First-principles data

DFT (PBE) gives a (010) slab of Zr4CN3 [C2/m] (slab thickness = 6.5 Å) (remark: doubtful: it includes the strain energy of another functional's geometry) a surface energy of 2.92 J m-2. DFT (PBEsol) predicts that the (001) surface of FeSi-type OsSi [P213] (7.1 Å film) has a surface energy of 2.85 J m-2. MACE-MPA-0 (machine-learned potential) gives a (010) slab of Ru2NiAl3 intermetallic [Cmmm] (slab thickness = 6.2 Å) a surface energy of 2.10 J m-2. DFT (PBEsol) predicts that a (11-20) slab of Mg2Sn2As3 (magnesium tin arsenide) [R3m] (slab thickness = 10.1 Å) (remark: doubtful: it includes the strain energy of another functional's geometry) has a surface energy of 0.48 J m-2. DFT (PBE) gives the (11-20) surface of CaZn2Sb2 [P-3m1] (8.8 Å film) (remark: doubtful: it includes the strain energy of another functional's geometry) a surface energy of 0.42 J m-2. RPBE gives the (110) surface of Hf2PtCu [P4/mmm] (7.0 Å film) (remark: doubtful: it includes the strain energy of another functional's geometry) a surface energy of 1.48 J m-2. EAM (force field) predicts that a (10-10) slab of PdAu intermetallic [R-3m] (slab thickness = 4.1 Å) has a surface energy of 1.38 J m-2. vdW-DF predicts that a (010) slab of YPb2VO6 (yttrium lead vanadium oxide) [Amm2] (slab thickness = 9.3 Å) (remark: doubtful: it includes the strain energy of another functional's geometry) has a surface energy of 0.74 J m-2. CHGNet 0.3.0 (machine-learned potential) gives a (0001) slab of rhombohedral Sb [R-3m] (slab thickness = 14.7 Å) a surface energy of 0.18 J m-2. AM05 gives the (110) surface of TiNbRu2 [P4/mmm] (4.3 Å film) (remark: doubtful: it includes the strain energy of another functional's geometry) a surface energy of 2.53 J m-2. r2SCAN meta-GGA predicts that the (11-20) surface of Zr4C3N [R-3m] (5.0 Å film) (remark: doubtful: it includes the strain energy of another functional's geometry) has a surface energy of 3.50 J m-2. PET-OMAD-S (machine-learned potential) predicts that a (010) slab of NbWMo intermetallic [Fmm2] (slab thickness = 6.7 Å) has a surface energy of 2.94 J m-2. PW91 gives the (010) surface of Li2LuBiS4 [C2/m] (9.6 Å film) (remark: doubtful: it includes the strain energy of another functional's geometry) a surface energy of 0.82 J m-2. DFT (PBE) predicts that a (010) slab of BeNi3Al2 intermetallic [Cmmm] (slab thickness = 6.0 Å) has a surface energy of 1.43 J m-2. MS2 predicts that a (0001) slab of 4H-Ag (slab thickness = 16.3 Å) (remark: doubtful: it includes the strain energy of another functional's geometry) has a surface energy of 1.05 J m-2. As measured, Ag (Fm-3m) has a mean surface energy of 1.12 J/m² (solid at melting point). DFT (PBEsol) predicts that the (10-10) surface of NbSiC2 [P63mc] (8.2 Å film) (remark: doubtful: it includes the strain energy of another functional's geometry) has a surface energy of 1.81 J m-2. DFT (PBEsol) gives the (110) surface of CeS [Fm-3m] (7.9 Å film) a surface energy of 1.42 J m-2. PET-OMat-S (machine-learned potential) gives a (11-20) slab of Cr2SbTe [P-6m2] (slab thickness = 4.0 Å) a surface energy of 0.41 J m-2. DFT (PBE) predicts that the (001) surface of rock-salt VC [Fm-3m] (8.3 Å film) has a surface energy of 1.19 J m-2. In the lab, VC (Fm-3m) shows a mean surface energy of 1.35 J/m². DFT (PBE) gives a (010) slab of CoAuSi2 (cobalt gold silicide) [Pmn2_1] (slab thickness = 11.0 Å) a surface energy of 1.17 J m-2. DFT-LDA gives the (110) surface of cubic KBH4 [F-43m] (9.5 Å film) a surface energy of 0.35 J m-2. PET-MAD-S 1.6 (machine-learned potential) gives a (10-10) slab of hexagonal InN (slab thickness = 9.1 Å) a surface energy of 1.40 J m-2. MACE-MPA-0 (machine-learned potential) gives the (110) surface of Co2FeAl [P4/mmm] (4.0 Å film) a surface energy of 2.09 J m-2. DFT (PBE) gives the (010) surface of Ta2O5 [Pmmn] (13.1 Å film) a surface energy of 0.61 J m-2. PET-OMAD-S (machine-learned potential) gives a (11-20) slab of Ru3Cu intermetallic [P-6m2] (slab thickness = 5.4 Å) a surface energy of 3.11 J m-2. DFT (PBEsol) predicts that a (001) slab of TaAl12 intermetallic [Im-3] (slab thickness = 7.7 Å) (remark: doubtful: it includes the strain energy of another functional's geometry) has a surface energy of 1.18 J m-2. DFT (PBEsol) predicts that a (001) slab of eta-AuSn4 [Ccce] (slab thickness = 9.8 Å) has a surface energy of 0.59 J m-2. WC predicts that a (100) slab of HfTiO4 (hafnium titanium oxide) [P2_1] (slab thickness = 14.8 Å) (remark: doubtful: it includes the strain energy of another functional's geometry) has a surface energy of 1.40 J m-2. PW91 gives a (001) slab of Ti4NbN5 (titanium niobium nitride) [Immm] (slab thickness = 7.6 Å) (remark: doubtful: it includes the strain energy of another functional's geometry) a surface energy of 2.76 J m-2. PET-OMat-S (machine-learned potential) predicts that a (100) slab of TiZrO4 (titanium zirconium oxide) [P-42_1m] (slab thickness = 7.2 Å) has a surface energy of 0.87 J m-2. PET-OMAD-S (machine-learned potential) predicts that the (110) surface of V2CN [P4/mmm] (4.1 Å film) has a surface energy of 1.17 J m-2. PET-OMat-S (machine-learned potential) predicts that the (100) surface of Ni2GaAs [Pmn21] (5.2 Å film) has a surface energy of 1.22 J m-2.